First-principles data

According to DFT (PBEsol), V2WFe4Ga in Pmmm (remark: doubtful: the cell and its end members may not have kept one structure) has a V3Fe4Ga–W3Fe4Ga mixing energy (Pmmm endmembers as reference) of 8.407 meV per atom.